{"compound": "ordered Ba0.5Sr0.5Sc3TaOs3Sb", "space_group": "P4mm", "method": "DFT (r2SCAN)", "mean surface energy of the equilibrium shape [J/m²]": 0.64, "share of the equilibrium shape on its main form of face [%]": 76, "flatness of the equilibrium shape": 5.83, "elongation of the equilibrium shape": 1, "sphericity of the equilibrium shape": 0.57, "formation energy of a 5 nm particle [eV per atom]": -0.535}
{"compound": "Ac2 Al2 Ba1 O9 Ti1", "space_group": "P63/mmc", "method": "DFT (r2SCAN)", "volume [Å³/atom]": 12}